Computed values

Q: What does DFT-r2SCAN give for hexagonal MoNiP2(10-14) surface (space group P6_3/mmc) (spin polarisation off)?
A: The work function is 4.96 eV.

Task: estimate the DFT-r2SCAN result for hexagonal AsCHf2(10-12) surface (space group P6_3/mmc).
Answer: work function 3.69 eV